crystal, case, functional, remark, infrared intensity per cell for polarization perpendicular to the surface [km/mol]
α-cristobalite SiO2(101) with 4.9 single silanols per nm², "band of the Si-O stretch of OH bonded to Si (mixed with the motion of the slab's own bonds; 4 modes per cell) at the reacting site after the step In-O-H* + HfCl4 → In-O-HfCl3* + HCl (earlier: InMe3 binds at O-H and loses Me as CH4, then H2O replaces the grafted group's Me with OH, releasing CH4 (twice)), 1.6 nm² cell", rev-vdW-DF2, not checked against measurements; the product may have lower forms, 94